Calculated properties

| Compound | Space group | Case | Theory | Remark | Result |
|---|---|---|---|---|---|
| tetragonal K₂MnH₅ | P4/mmm | - | PET-OMat-S (machine-learned potential) | not the ground state | bulk elastic modulus 18 GPa |
| Ba2Ca2BiTe2Br | I4/mmm | - | r2SCAN+D4+SOC | doubtful: the cell and its end members may not have kept one structure | ΔE_mix vs. I4/mmm Ba₄BiTe₂Br and I4/mmm Ca₄BiTe₂Br 67.77 meV per atom |
| LaPtSbO6 | P312 | +0.8% biaxial strain in the (0001) plane | DFT (r2SCAN) | - | static dielectric constant κ 13 |
| rhombohedral La₂PbSnO₆ | R3̄ | - | DFT (r2SCAN) | - | E_form -2.6 eV atom⁻¹ |